First-principles data

| Compound | System | Theory | Remark | Standard Gibbs energy difference (products − reactants) at 25 °C [kJ mol⁻¹] |
|---|---|---|---|---|
| the aqueous conversion of [Fe(C7H5O2)(H2O)5]²⁺ (octahedral, sextet, ligand bound by 1 carboxyl O) to [Fe(C7H6O2)(OH)(H2O)4]²⁺ (octahedral, sextet, ligand bound by 1 carboxyl O, protonated at carboxyl O) | balanced by liquid water; ligand, in any protonation state: benzoate | LC-ωPBE-D3(BJ)/SMD//B3LYP-D4 with no outer waters | not checked against measurements | 1.4 |